Nb2BAs (space group P63/mmc) / DFT-r2SCAN / n(As 4p) per atom summed over filled states 3.5 / E_F-referenced center of mass of the occupied As 4p partial DOS -3.62 eV
Ni3RuRh3 (space group P63/m) / DFT-r2SCAN / site-projected magnetic moment of Ni 0.79 μB / site-projected magnetic moment of Ru 0.08 μB / site-projected magnetic moment of Rh 0.31 μB
Y2Cl3 (yttrium sesquichloride) (space group C2/m) / r²SCAN+rVV10 / n(Y 4d) per atom summed over filled states 1.7 / DOS-weighted average of E − E_VBM over occupied Y 4d states -2.43 eV / n(Cl 3p) per atom summed over filled states 5.4 / DOS-weighted average of E − E_VBM over occupied Cl 3p states -5.75 eV
Rb3Ba2UO6 (space group C2/m) / DFT-HSE06 / calculated smallest direct gap 3.25 eV
RbBeAs (space group C2/m) / r²SCAN+rVV10 / average net Bader charge per Rb atom 0.76 e / average net Bader charge per Be atom 1.56 e / average net Bader charge per As atom -2.32 e
RbBrF6 (space group R-3) / r²SCAN shifted to the HSE06 gap / photon energy hν at the 1 per micron onset of direct absorption 5.26 eV / calculated absorption onset relative to the band gap 0.04 eV / photon energy hν at the 10 per micron onset of direct absorption 5.26 eV / absorption coefficient at 589 nm from direct transitions 0.00 per μm / ideal solar cell efficiency for a 0.5 μm thick absorber with direct absorption only 0.0 %
MnNi15Sn4 (space group P4/mmm) / DFT-r2SCAN / site-projected magnetic moment of Mn 3.60 μB
Ca2PtO4 (space group Pbam) / DFT-r2SCAN / modulus of rigidity 63.3 GPa / E-modulus 164 GPa / Poisson ratio 0.29 / density 6.42 g/cm³ / bulk modulus under hydrostatic loading 131 GPa / A^U 0.48
CrV2Te4 (space group C2/m) / DFT-r2SCAN / average net Bader charge per Cr atom 0.97 e / average net Bader charge per V atom 1.13 e / average net Bader charge per Te atom -0.81 e
Ti2Nb2VB6 (space group Cmmm) / DFT-r2SCAN (remark: metallic, and in good metals electrons carry most of the heat) / B/G 1.19 / v_l 9.54 km s⁻¹ / transverse speed of sound 6.00 km s⁻¹ / average sound velocity 6.61 km s⁻¹ / Debye characteristic temperature 910 K / lower limit of lattice thermal conductivity 2.6 W/(m·K)
Li4FeSnO6 (space group C2) / r²SCAN+U / electron effective mass m_n* (density of states) 4.9 mₑ / N_c at room temperature 2.7e+20 per cm³ / splitting between the lowest CB and the next like-spin CB 1.42 eV / hole effective mass m_p* 2.6 mₑ / hole DOS effective mass 5.3 mₑ / effective valence band density of states (300 K) 3e+20 per cm³
MgCd2Se3 (space group Imm2) / GW (G0W0 from r²SCAN) / calculated smallest direct gap 2.59 eV / quasiparticle weight at the valence band maximum 0.77 / CBM quasiparticle weight Z 0.81 / calculated fundamental gap including spin–orbit effects 2.49 eV / calculated minimum vertical band gap in the presence of SOC 2.49 eV
MnCl2 (manganese(II) chloride) (space group P-3m1) / r²SCAN+U+rVV10 shifted to the HSE06 gap / photon energy hν at the 1 per micron onset of direct absorption 5.75 eV / calculated absorption onset relative to the band gap 1.10 eV / photon energy hν at the 10 per micron onset of direct absorption 6.48 eV / absorption coefficient at 589 nm from direct transitions 0.00 per μm / ideal solar cell efficiency for a 0.5 μm thick absorber with direct absorption only 0.0 %
K3PmBi2Se6 (space group C2/m) / r²SCAN+rVV10 / m_e* 0.58 mₑ
RbKCdH4 (space group Cmcm) / DFT-r2SCAN / principal component of the electric field gradient at the rubidium site 1.58 ×10²¹ V/m² / η of the EFG at Rb 0.63 / Rb quadrupolar coupling magnitude 5.11 MHz / highest nuclear quadrupole resonance frequency of rubidium 2.72 MHz / principal component of the electric field gradient at the potassium site 0.84 ×10²¹ V/m² / η of the EFG at K 0.62
HoIrSi (space group Pnma) / DFT-r2SCAN / average net Bader charge per Ho atom 1.61 e / average net Bader charge per Ir atom -1.74 e / average net Bader charge per Si atom 0.13 e